HSE06-D3(BJ)//r2SCAN+rVV10 predicts that the reaction O-[C3H9Si]* + LaCp3 → O-La(C5H5)2* + [C3H9Si]C5H5 (LaCp3 = tris(cyclopentadienyl)lanthanum) at a full inhibitor layer of (dimethylamino)trimethylsilane (bound by SiMe3(NMe2) + H* → SiC3H9* + C2H7N; 2.5 per nm²) on amorphous HfO2 with 6.7×10¹⁴ OH/cm² (cell footprint 1.19 nm²) (remark: not checked against measurements; one patch of a glass that a learned potential made) has a transition-state energy (relative to the separated reactants) of 2.09 eV, an activation barrier (from the adsorbed state) of 3.33 eV, a reaction energy (from the separated reactants to the adsorbed products) of 0.40 eV and a reaction energy (from the separated reactants to the separated products) of 0.36 eV.
r2SCAN+rVV10 predicts that the reaction Y(MeCp)3 → C18H20Y* + H* (by C-H scission; Y(MeCp)3 = tris(methylcyclopentadienyl)yttrium) at a full inhibitor layer of aniline (bound by aniline → C6H6N* + ½ H2; 2.7 per nm²) on clean (110) facet of W (cell footprint 1.48 nm²) (remark: not checked against measurements; the inhibitors move aside, over an unknown barrier) has a transition-state energy (relative to the separated reactants) of 0.15 eV, an activation barrier (from the adsorbed state) of 1.24 eV, a shift of the transition-state energy by the inhibitor (inhibited less uninhibited surface, each at its best site) of 3.93 eV and a reaction energy (from the separated reactants to the adsorbed products) of -0.63 eV.
rev-vdW-DF2//r2SCAN+rVV10 gives the reaction O-H* + GaMe3 → O-GaMe2* + CH4 (GaMe3 = trimethylgallium) at a full inhibitor layer of (dimethylamino)trimethylsilane (bound by SiMe3(NMe2) + H* → SiC3H9* + C2H7N; 2.8 per nm²) on amorphous SiO2 with 4.1 OH per nm² (1.45 nm² cell) (remark: not checked against measurements; one patch of a glass that a learned potential made; the slab has a lower form) a transition-state energy (relative to the separated reactants) of 1.21 eV, an activation barrier (from the adsorbed state) of 1.61 eV, a shift of the transition-state energy by the inhibitor (inhibited less uninhibited surface, each at its best site) of 1.54 eV, a reaction energy (from the separated reactants to the adsorbed products) of -0.35 eV and a reaction energy (from the separated reactants to the separated products) of -0.79 eV.
rev-vdW-DF2//r2SCAN+rVV10 gives the reaction LaCp3 → C15H14La* + H* (by C-H scission, on the surface's metal atoms; LaCp3 = tris(cyclopentadienyl)lanthanum) at a full inhibitor layer of butanethiol (bound by BuSH → C4H9S* + ½ H2; 5.6 per nm²) on bare TiN(100) (1.78 nm² cell) (remark: not checked against measurements; from a constrained structure, not a true saddle; other bonds change too; the inhibitors move aside, over an unknown barrier; the reference layer relaxed to a lower form) a transition-state energy (relative to the separated reactants) of 6.37 eV, an activation barrier (from the adsorbed state) of 7.00 eV and a shift of the transition-state energy by the inhibitor (inhibited less uninhibited surface, each at its best site) of 6.17 eV.
r2SCAN+rVV10 gives the reaction HfCl4 → HfCl4* (between the inhibitors) at a full inhibitor layer of (dimethylamino)dimethyl(octyl)silane (bound by SiMe2(nOct)(NMe2) → SiC12H28N* + ½ H2; 1.9 per nm²), less one molecule per cell, on clean (0001) facet of Ru (cell footprint 1.57 nm²) (remark: not checked against measurements; the inhibitors move aside, over an unknown barrier; the reference layer relaxed to a lower form; the top may be a constrained point on the way into the layer) a transition-state energy (relative to the separated reactants) of -0.72 eV.
r2SCAN+rVV10 predicts that the reaction HfCp(NMe2)3 → Hf(C5H5)(NMe2)2* + NMe2* (HfCp(NMe2)3 = (cyclopentadienyl)tris(dimethylamido)hafnium) at a full inhibitor layer of octylphosphonic acid (bound by OctPO3H2 → PC8H18O3* + ½ H2; 5.4 per nm²) on bare Cu(111) (1.48 nm² cell) (remark: not checked against measurements; a structure isn't fully relaxed; a surface atom is drawn up, over an unknown barrier; from a constrained structure, not a true saddle; its electronic state is in doubt) has a transition-state energy (relative to the separated reactants) of 3.84 eV, an activation barrier (from the adsorbed state) of 4.40 eV and a shift of the transition-state energy by the inhibitor (inhibited less uninhibited surface, each at its best site) of 4.61 eV.